DFT results

- BaBr3Fe4P3Sr (#38): PET-OMat-S (machine-learned potential) Hill-averaged shear modulus G_H 16.09 GPa, VRH Young's modulus 41.80 GPa, maximum phonon frequency at Γ (simulation cell) 375.5 1/cm, E_mix (ref. Ba2Fe4P3Br3 and Sr2Fe4P3Br3, both Amm2) -10.35 meV/atom, polycrystalline Poisson's ratio ν (Hill average) 0.299, polycrystalline longitudinal elastic wave velocity v_l 3.444 km/s
- ilmenite-type LiNbO3 (R-3), (0001) surface, 14.2 Å film: PBEsol conduction band minimum below the vacuum level 2.7 eV [measured: LiNbO3 (R3c): electron affinity 1.5 eV]
- MoS3SeW (#156), neutral selenium vacancy defect (Vac_Se), periodic cell with 24 atoms: PBE0@PBE calculated widest gap in the density of states around E_F 1.690 eV, calculated occupied-unoccupied gap 1.690 eV
- M-type LuO4Ta, strontium dopant on a lutetium site (Sr_Lu), 1/4 substitution: WC (remark: doubtful: the moment doesn't fit the electron count, so bands are partly filled on this k-mesh) calculated widest gap in the density of states around E_F 4.015 eV, calculated occupied-unoccupied gap 0.000 eV
- Si3Ge2Sn (P3m1), (11-20) surface, 6.1 Å film, hydrogen-capped: RPBE (remark: doubtful: it includes the strain energy of another functional's geometry) surface energy γ relative to the bulk crystal and gas-phase H2 0.030 J/m2
- W2MoS4Se2, sheet: PBEsol (remark: doubtful) conduction band minimum below the vacuum level 4.1 eV
- PbSi7 (#160), (11-20) slab, 3.9 Å thin film: PET-OMAD-S (machine-learned potential) E_surf 0.9 J/m2
- Al2GaIn2P5 (#8): PET-OMat-S (machine-learned potential) formation energy per atom -0.4 eV atom⁻¹